First-principles data

According to HSE06 hybrid DFT, W on Zr's site in amorphous ZrO2 (mean over sites) (remark: this method missed its lab check; a learned potential made the glass) has an ε_vert(0→+1) − E_VBM of 2.61 eV, a vertical transition level (0 → +1), depth below the conduction band minimum of 2.60 eV, an ε_vert(-1→0) − E_VBM of 3.23 eV and a vertical transition level (-1 → 0), depth below the conduction band minimum of 1.98 eV.